Simulation summary

Task: estimate the PET-MAD-S 1.6 (machine-learned potential) result for CsGeFI₂ (Pm, no. 6).
Answer: bulk modulus K 7 GPa

Q: What does PET-OMat-S (machine-learned potential) give for RbCsPtI6 (F-43m)?
A: The bulk modulus K is 9 GPa.

Task: estimate the DFT-PBEsol result for tetragonal tungsten disilicide (I4/mmm, no. 139).
Answer: bulk modulus K 233 GPa
In the lab, WSi2 (I4/mmm) shows a bulk modulus of 222 GPa.

Task: estimate the PBE+D3(BJ) result for Na₆SbBi (P6̄m2, no. 187).
Answer: bulk modulus K 21 GPa

Task: estimate the SevenNet-0 (machine-learned potential) result for SnTa₃CGe₃ (Cm, no. 8) (remark: doubtful: it relaxed to a cell whose proportions differ from the given one's by over 8%).
Answer: bulk modulus K 85 GPa

Task: estimate the PET-OMat-S (machine-learned potential) result for Pt₃LiPd intermetallic (P2₁/m, no. 11).
Answer: bulk modulus K 172 GPa

Q: What does DFT-PBE give for the lutetium scandium aluminum oxide LuScAl₂O₆ (P2₁/c, no. 14)?
A: The bulk modulus K is 146 GPa.

Q: What does DFT-PBE give for Li₂CdPb intermetallic (Fm3̄m, no. 225)?
A: The bulk modulus K is 33 GPa.

Task: estimate the PET-OMAD-S (machine-learned potential) result for InGaB₂N₄ (R3m, no. 160).
Answer: bulk modulus K 214 GPa

Q: What does LAK give for cubic SrSnO3 (Pm-3m)?
A: The bulk modulus K is 168 GPa.

Q: What does DFT-PBE give for Ga₄NP₃ (R3m, no. 160)?
A: The bulk modulus K is 85 GPa.

Q: What does DFT-PBEsol give for CoNiCu intermetallic (I4mm, no. 107)?
A: The bulk modulus K is 205 GPa.